| Crystal | Space group | Case | Method | Remark | Defect formation enthalpy ΔH_f [eV] |
|---|---|---|---|---|---|
| Al₂N₃Y | P3̄m1 | neutral vacancy on the Y sublattice (V_Y), 24-atom supercell, elemental reference states | DFT (PBEsol) | doubtful: it includes the strain energy of another functional's geometry | 6.90 |